Calculations on C_Si-Au_Si in diamond cubic Si in Fd-3m, No. 227 (N↑ − N↓ equivalent to 0 μB at q = +1 and 1 μB at q = 0) with DFT-HSE06 (remark: such energies were too low in their lab check) yield a vertical emission energy for radiative capture of an electron by the defect in charge state +1 of 0.78 eV, an E_abs for electron photoemission to the conduction band from q = 0 (vertical) of 0.98 eV, a vertical emission energy for radiative hole capture at charge state 0 of 0.16 eV and a Franck-Condon photoionization energy for hole release from charge +1 of 0.37 eV.
Calculations on the reaction Ru(acac)2(CO)2 → Ru(acac)2(CO)* + CO* (Ru(acac)2(CO)2 = bis(acetylacetonato)dicarbonylruthenium) at a full inhibitor layer of aniline (bound by aniline → C6H6N* + ½ H2; 1.9 per nm²) on clean (0001) facet of Ru (1.57 nm² supercell, gas pressure 10 Pa) with transition-state theory on optB88-vdW//r2SCAN+rVV10 (remark: not checked against measurements; the product can fall back, so it assumes a further step that takes 1 s; with estimated vibrations) yield a log10 of the site-normalized net reaction rate in s⁻¹ at 150 °C, with competing channels neglected of 0.8, a log10 of the site-normalized net reaction rate in s⁻¹ at 250 °C, with competing channels neglected of 0.8 and a log10 of the site-normalized net reaction rate in s⁻¹ at 350 °C, with competing channels neglected of 0.8.
Calculations on interstitial H in amorphous InGaZnO4 of low density (5.24 g/cm³) (168-atom sample no. 2) with HISS (remark: a learned potential made the glass; not checked against measurements) yield a (+1/-1) CTL below the CBM (minimum-energy site for each charge, hydridic H only at -1) of -0.40 eV and an E_CBM − ε(+1/-1), each charge state in its own ground-state site of -0.04 eV.
With transition-state theory on optB88-vdW//r2SCAN+rVV10, we obtain for MoCl5 adsorbed on a full inhibitor layer of methanethiol (bound by MeSH → CH3S* + ½ H2; 7.8 per nm²) on bare Mo(110) (1.54 nm² cell) (remark: not checked against measurements; each molecule is taken to wait as the bound ion; the adsorbed precursor is ionized, so this holds only at about one per cell; with estimated vibrations) an Arrhenius activation energy for molecular desorption (400 °C) of 2.15 eV, a decadic logarithm of the molecular desorption rate constant in s⁻¹ at 250 °C of -3.9, a decadic logarithm of the molecular desorption rate constant in s⁻¹ at 400 °C of 0.7 and a decadic logarithm of the molecular desorption rate constant in s⁻¹ at 550 °C of 3.7.